Computed values

* Ba5Sb4 (Cmce): r2SCAN+rVV10 E_f -1.32 eV atom⁻¹
* Ga₄Mg₇La₃ (No. 12): r2SCAN E_f -0.41 eV atom⁻¹
* Au₂Pd₃Pr (No. 191): r2SCAN E_f -0.60 eV atom⁻¹
* LaY15Mo16O48 (Cm): r2SCAN+U E_f -2.96 eV atom⁻¹
* VZrGe (No. 139): r2SCAN E_f -0.76 eV atom⁻¹
* marcasite-type NiSe₂: r2SCAN E_f -0.32 eV atom⁻¹ [measured: NiSe2 (Pa-3): formation enthalpy -26 kcal/mol, or -0.376 eV/atom (298 K)]
* MgZnSeS (P3m1): r2SCAN+rVV10 E_f -1.22 eV atom⁻¹
* delafossite FeCuO₂: HSE06 E_f -1.28 eV atom⁻¹ [measured: formation enthalpy -512.9 kJ/mol, or -1.329 eV/atom (298 K)]
* Sc2Ni2Tl (Cmmm): r2SCAN E_f -0.45 eV atom⁻¹
* SrCaC₂O₆ (No. 26): r2SCAN E_f -2.45 eV atom⁻¹
* CaC2-I (I4/mmm): B3LYP E_f -0.23 eV atom⁻¹ [measured: formation enthalpy -62.7 kJ/mol (298 K)]
* Li2Mg6Cu (P-62m): r2SCAN E_f -0.02 eV atom⁻¹
* ScRh2Sn2 (P4/nmm): r2SCAN E_f -0.53 eV atom⁻¹
* TlCdZr₂ (No. 65): r2SCAN E_f -0.17 eV atom⁻¹
* YGe₆₄ (No. 215): r2SCAN E_f 0.03 eV atom⁻¹
* NbP (P-6m2): r2SCAN E_f -1.10 eV atom⁻¹